Compound, Symmetry, Case, Theory, Remark, Result
ZnGaInO₄, "P2/m, no. 10", "vacancy on the Ga sublattice, row-ordered Ga/Zn, charge state -2, S = 1/2, approximate Cs symmetry", r2SCAN on HSE06 geometries, "this charge is never the stable one; a lower, rearranged state exists; the state is in doubt", total gallium spin population -0.01 electrons; total indium spin population 0.00 electrons; total oxygen spin population 0.98 electrons; total zinc spin population 0.03 electrons
wurtzite GaN, "P6₃mc, no. 186", "H–vacancy complex (Hᵢ–V_Ga), q = 0, S = 1, approx. Cs point group", r2SCAN on HSE06 geometries, -, total gallium spin population -0.03 electrons; total hydrogen spin population 0.01 electrons; total nitrogen spin population 2.03 electrons